Hg₂Zn₅Se₇ (I4̄m2, no. 119) / PBEsol / formation enthalpy -0.52 eV per atom